According to rev-vdW-DF2, adsorbed CH₃OH on Mo(321) with preadsorbed N(CH₃)₂ at 3.6 per nm² (1.11 nm² cell) has a shortest O–Mo bond length between adsorbate and surface of 2.40 Å, a max. C-H bond length (adsorbate) of 1.11 Å, a C-O bond length of the adsorbed species of 1.44 Å and an O-H bond length of the adsorbed species of 0.99 Å.